First-principles data

Si₃Ge₃N₈ [Cc, No. 9] by GAM (remark: doubtful: it includes the strain energy of another functional's geometry) -> E_mix (ref. Si₃N₄ and Ge₃N₄, both P31c) 4.911 meV/atom